K2CdSnS4 (I-42m), (100) surface, 15.4 Å film by HSE06 hybrid DFT → calculated band-gap energy 3.36 eV; vs experimental value: bulk K2CdSnS4 (monoclinic): band gap 2.2 eV